Simulation summary

According to r²SCAN, Ag in the Σ = 5 (310) symmetric tilt boundary of fcc Cu, tilt axis [001] (substitutional at Cu site, 2.47 solute atoms/nm²) has a shortest Ag-Cu distance of 2.66 Å, a Bader charge of the Ag solute of -0.02 e and an expansion normal to the boundary, relative to the clean one of 0.07 Å. At the PBE0-D3(BJ)/SMD//B3LYP-D4 level, the aqueous reaction of H2O2 with Ge(OH)3-GeH3 (a model cluster for germanium) that oxidizes the Ge–Ge bond (3 additional explicit water molecules, 1 M etchant, stepwise oxidation) (remark: this method missed its lab check; ωB97M-V's barriers for Ge and SiGe are far above those from measured etch rates) shows a Gibbs energy barrier at 25 °C (largest rise from the reactants or any minimum reached first) of 110.0 kJ/mol and a log10 of the Eyring rate per bond in s⁻¹ (25 °C, 1 mol/L of etchant) of -6.5. At the ωB97M-V//ωB97X-D3(BJ) level, the gas-phase dissociative ionization e⁻ + BF3(py) → BF2(py)⁺ + F + 2 e⁻ (py: pyridine) (remark: not checked against measurements) shows a thermochemical threshold energy at 0 K of 11.71 eV. According to PBEsol ΔSCF on HSE06 geometries, a Si atom (bonded to 3 O at 1.65 to 1.67 Å and 1 Si at 2.63 Å; 1.4 Å from the defect's centre; 1.8 Å into the amorphous SiO2 from the interface) at an O vacancy (charge 0; 2.7 Å into the amorphous SiO2 from the interface) in a stack of SiO2/Si3N4 (remark: atoms' shifts narrowly missed their lab check; one small model of the interface; the frozen core made Si's shifts 12% too large in test molecules) has a core-level Si 2p binding-energy shift (relative to the same atom without the defect) of -0.68 eV, an initial-state part of the Si 2p shift (relative to the same atom without the defect) of -0.05 eV and a final-state (screening) part of the Si 2p shift (relative to the same atom without the defect) of -0.63 eV. According to HSE, a gallium–nitrogen divacancy (Vac_Ga–Vac_N) in wurtzite gallium nitride [P6_3mc, #186] (charge-state-specific ground-state geometry) (remark: not checked against measurements) has a change in formation energy at a hydrostatic volume change of -1.5% (charge -2, Fermi level at the valence band top) of -47 meV, a change in formation energy at a hydrostatic volume change of +1.5% (charge -2, Fermi level at the valence band top) of 16 meV, a change in formation energy at -2% biaxial strain in the (001) plane (charge -2, Fermi level at the valence band top) of -368 meV, a change in formation energy at +2% biaxial strain in the (001) plane (charge -2, Fermi level at the valence band top) of -174 meV, a change in formation energy at -1% strain under uniaxial stress along [100] in the most favourable orientation (charge -2, Fermi level at the valence band top) of -124 meV and a change in formation energy at +1% strain under uniaxial stress along [100] in the most favourable orientation (charge -2, Fermi level at the valence band top) of -44 meV. According to LAK on r²SCAN geometries, an O atom (bonded to 2 In and 2 Zn; 2.83 Å from the defect) at an O vacancy holding two H (charge +2; as one H on metal and a hydroxyl; the missing O was bonded to 2 In and 1 Zn; nearest metals Zn at 1.9 Å, In at 2.0 Å, In at 2.3 Å, In at 3.2 Å and In at 3.4 Å) in indium zinc oxide (amorphous, 1 In per 1 Zn) (remark: such values missed their lab check; a learned potential made the glass) has a quadrupole coupling C_Q of ¹⁷O of 2.85 MHz. According to rev-vdW-DF2, the reaction 5/2 [AlCl3]2(g) + TiF4(g) + 7/2 H2(g) → TiAl(s) + 4 AlCl2F(g) + 7 HCl(g) (remark: this method missed its lab check, putting depositions too far uphill) has an electronic reaction energy of 10.06 eV, a reaction free energy with each gas at 1 bar (200 °C) of 6.82 eV, a reaction free energy with each gas at 1 bar (300 °C) of 6.18 eV and a reaction free energy with each gas at 1 bar (400 °C) of 5.54 eV. At the ωB97M-V/C-PCM//B3LYP-D4 level, the aqueous cleavage of the Si-Si bond of SiH2(SiH3)-SiH3 (a cluster model of silicon) by HF2⁻ with NH4⁺ (3 further explicit waters, etchant at 1 mol/L, its parts already together, an alternative to the lowest path found, direct path with no adduct) (remark: this method missed its lab check) shows a Gibbs energy barrier at 25 °C (largest rise from the reactants or any minimum reached first) of 111.3 kJ/mol.